Computed values

a collision-limit estimate on r2SCAN-D4//PBE0-D3(BJ) gives the gas-phase reaction In(Me-amd) → In + Me-amd (Me-amd: N,N'-dimethylacetamidinato) (remark: not checked against measurements; spin-orbit coupling is treated only roughly) a common logarithm of an upper bound on the high-pressure-limit rate constant in s⁻¹ at 200 °C of -17.1, a common logarithm of an upper bound on the high-pressure-limit rate constant in s⁻¹ at 300 °C of -11.3 and a common logarithm of an upper bound on the high-pressure-limit rate constant in s⁻¹ at 400 °C of -7.2.

a collision-limit estimate on ωB97M(2)//PBE0-D3(BJ) predicts that the gas-phase reaction ZrCl3(OSiH3) → ZrCl2(OSiH3) + Cl (remark: not checked against measurements) has a common logarithm of an upper bound on the high-pressure-limit rate constant in s⁻¹ at 200 °C of -35.1, a common logarithm of an upper bound on the high-pressure-limit rate constant in s⁻¹ at 300 °C of -25.8 and a common logarithm of an upper bound on the high-pressure-limit rate constant in s⁻¹ at 400 °C of -19.3.

a collision-limit estimate on ωB97M(2)//PBE0-D3(BJ) gives the gas-phase reaction [InMe2(OtBu)]2 → 2 InMe2(OtBu) (remark: not checked against measurements) a common logarithm of an upper bound on the high-pressure-limit rate constant in s⁻¹ at 200 °C of -3.3, a common logarithm of an upper bound on the high-pressure-limit rate constant in s⁻¹ at 300 °C of 0.9 and a common logarithm of an upper bound on the high-pressure-limit rate constant in s⁻¹ at 400 °C of 3.8.

a collision-limit estimate on ωB97M-V//PBE0-D3(BJ) predicts that the gas-phase reaction Ga(dmamp)3 → Ga(dmamp)2 + dmamp (dmamp: 1-dimethylamino-2-methyl-2-propoxo) (remark: not checked against measurements) has a common logarithm of an upper bound on the high-pressure-limit rate constant in s⁻¹ at 200 °C of -22.0, a common logarithm of an upper bound on the high-pressure-limit rate constant in s⁻¹ at 300 °C of -14.2 and a common logarithm of an upper bound on the high-pressure-limit rate constant in s⁻¹ at 400 °C of -8.8.

a collision-limit estimate on CCSD(T)//PBE0-D3(BJ) gives the gas-phase reaction HfBr(OMe)3 → HfBr(OMe)2 + OMe (remark: not checked against measurements) a common logarithm of an upper bound on the high-pressure-limit rate constant in s⁻¹ at 200 °C of -36.3, a common logarithm of an upper bound on the high-pressure-limit rate constant in s⁻¹ at 300 °C of -26.5 and a common logarithm of an upper bound on the high-pressure-limit rate constant in s⁻¹ at 400 °C of -19.6.

a collision-limit estimate on CCSD(T)//PBE0-D3(BJ) gives the gas-phase reaction CoF2 → CoF + F (remark: not checked against measurements; the program warned about an electronic state; a large T1 diagnostic) a common logarithm of an upper bound on the high-pressure-limit rate constant in s⁻¹ at 200 °C of -42.1, a common logarithm of an upper bound on the high-pressure-limit rate constant in s⁻¹ at 300 °C of -31.9 and a common logarithm of an upper bound on the high-pressure-limit rate constant in s⁻¹ at 400 °C of -24.7.

a collision-limit estimate on CCSD(T)//PBE0-D3(BJ) predicts that the gas-phase reaction Ta(vinyl)Cl4 → TaCl4 + vinyl (remark: not checked against measurements) has a common logarithm of an upper bound on the high-pressure-limit rate constant in s⁻¹ at 200 °C of -10.1, a common logarithm of an upper bound on the high-pressure-limit rate constant in s⁻¹ at 300 °C of -5.1 and a common logarithm of an upper bound on the high-pressure-limit rate constant in s⁻¹ at 400 °C of -1.6.

a collision-limit estimate on ωB97M(2)//PBE0-D3(BJ) gives the gas-phase reaction NbCl4(NHMe) → NbCl4 + NHMe (remark: not checked against measurements) a common logarithm of an upper bound on the high-pressure-limit rate constant in s⁻¹ at 200 °C of -10.5, a common logarithm of an upper bound on the high-pressure-limit rate constant in s⁻¹ at 300 °C of -5.4 and a common logarithm of an upper bound on the high-pressure-limit rate constant in s⁻¹ at 400 °C of -1.8.

a collision-limit estimate on PBE0-D3(BJ) predicts that the gas-phase reaction MnCp(C2Me2)(CO)2 → MnCp(C2Me2)(CO) + CO (C2Me2: 2-butyne) (remark: not checked against measurements; a ground state's spin is unsure) has a common logarithm of an upper bound on the high-pressure-limit rate constant in s⁻¹ at 200 °C of 6.6, a common logarithm of an upper bound on the high-pressure-limit rate constant in s⁻¹ at 300 °C of 8.9 and a common logarithm of an upper bound on the high-pressure-limit rate constant in s⁻¹ at 400 °C of 10.4.

a collision-limit estimate on CCSD(T)//PBE0-D3(BJ) predicts that the gas-phase reaction AlCpMe2 → AlCpMe + Me (remark: not checked against measurements) has a common logarithm of an upper bound on the high-pressure-limit rate constant in s⁻¹ at 200 °C of -17.5, a common logarithm of an upper bound on the high-pressure-limit rate constant in s⁻¹ at 300 °C of -11.2 and a common logarithm of an upper bound on the high-pressure-limit rate constant in s⁻¹ at 400 °C of -6.9.

a collision-limit estimate on ωB97M(2)//PBE0-D3(BJ) predicts that the gas-phase reaction GeMe3(NHtBu) → GeMe3 + NHtBu (remark: not checked against measurements) has a common logarithm of an upper bound on the high-pressure-limit rate constant in s⁻¹ at 200 °C of -18.9, a common logarithm of an upper bound on the high-pressure-limit rate constant in s⁻¹ at 300 °C of -12.1 and a common logarithm of an upper bound on the high-pressure-limit rate constant in s⁻¹ at 400 °C of -7.4.

a collision-limit estimate on ωB97M-V//PBE0-D3(BJ) predicts that the gas-phase reaction BCl2(NEt2) → BCl2 + NEt2 (remark: not checked against measurements) has a common logarithm of an upper bound on the high-pressure-limit rate constant in s⁻¹ at 200 °C of -38.0, a common logarithm of an upper bound on the high-pressure-limit rate constant in s⁻¹ at 300 °C of -27.9 and a common logarithm of an upper bound on the high-pressure-limit rate constant in s⁻¹ at 400 °C of -20.7.

a collision-limit estimate on ωB97M-V//PBE0-D3(BJ) predicts that the gas-phase reaction BMe2F → BMe2 + F (remark: not checked against measurements) has a common logarithm of an upper bound on the high-pressure-limit rate constant in s⁻¹ at 200 °C of -61.0, a common logarithm of an upper bound on the high-pressure-limit rate constant in s⁻¹ at 300 °C of -47.2 and a common logarithm of an upper bound on the high-pressure-limit rate constant in s⁻¹ at 400 °C of -37.5.

a collision-limit estimate on PBE0-D3(BJ) gives the gas-phase reaction SnMe2F2 → SnMeF2 + Me (remark: not checked against measurements) a common logarithm of an upper bound on the high-pressure-limit rate constant in s⁻¹ at 200 °C of -12.4, a common logarithm of an upper bound on the high-pressure-limit rate constant in s⁻¹ at 300 °C of -7.0 and a common logarithm of an upper bound on the high-pressure-limit rate constant in s⁻¹ at 400 °C of -3.2.

a collision-limit estimate on r2SCAN-D4//PBE0-D3(BJ) gives the gas-phase reaction AgCl(vtms) → AgCl + SiMe3(vinyl) (vtms: vinyltrimethylsilane) (remark: not checked against measurements) a common logarithm of an upper bound on the high-pressure-limit rate constant in s⁻¹ at 200 °C of 1.7, a common logarithm of an upper bound on the high-pressure-limit rate constant in s⁻¹ at 300 °C of 4.6 and a common logarithm of an upper bound on the high-pressure-limit rate constant in s⁻¹ at 400 °C of 6.6.

a collision-limit estimate on r2SCAN-D4//PBE0-D3(BJ) predicts that the gas-phase reaction InCl2(NH2) → InCl2 + NH2 (remark: not checked against measurements) has a common logarithm of an upper bound on the high-pressure-limit rate constant in s⁻¹ at 200 °C of -11.4, a common logarithm of an upper bound on the high-pressure-limit rate constant in s⁻¹ at 300 °C of -6.3 and a common logarithm of an upper bound on the high-pressure-limit rate constant in s⁻¹ at 400 °C of -2.8.